Simulation summary

* YSbAs (space group P-1): r2SCAN theoretical density 6.20 g/cc, signed distance to the hull of all other phases (positive above) 310 meV/atom, E_coh per atom 4.08 eV atom⁻¹, density of states at the Fermi level 0.23 per eV per atom
* trigonal Bi2Ge2Te5: r²SCAN+D4 theoretical density 7.08 g/cc, signed distance to the hull of all other phases (positive above) 43 meV/atom [experimental value: density 7.28 g/cm³ (trigonal, 87 K, from X-ray cell)]
* U3N2Po2 (space group I4/mmm): PBE theoretical density 12.13 g/cc, E_coh per atom 5.76 eV atom⁻¹, density of states at the Fermi level 1.68 per eV per atom
* CaScMoO4 (space group P4122): r²SCAN+U theoretical density 4.32 g/cc, signed distance to the hull of all other phases (positive above) 25 meV/atom